1. WMo5 (P2/m), Ta substituting for W, 16.7% Ta: PBEsol lattice constant a 2.720 Å, lattice constant b 4.434 Å, lattice constant c 7.682 Å, mean distance from the doped site to its 8 nearest neighbours 2.737 Å, change in volume per atom 0.271 %
2. rhombohedral ZnSiN₂ (No. 166): PBEsol lattice constant a 2.821 Å, lattice constant c 14.90 Å, density 5.893 g/cm³, mean distance to the nearest neighbour 1.986 Å, shortest distance between two atoms 1.916 Å